Computed values

According to DFT (r2SCAN), the (001) face of Na$_{2}$Ca$_{11}$Mg$_{21}$Pt$_{2}$O$_{36}$ (space group Cm) (remark: may be polar) has a surface energy γ of 2.22 J/m².
According to DFT (r2SCAN), the (011) surface of Ni16Ge14BAs (space group Pm) (no spin) has a surface energy γ of 1.33 J/m².
At the DFT (r2SCAN) level, the (0001) surface of hexagonal GaTe (space group P63/mmc) shows a surface energy γ of 0.03 J/m².
At the DFT (r2SCAN) level, the (100) surface of Ba4Pt3Si20 (space group Pm-3n) shows a surface energy γ of 1.05 J/m².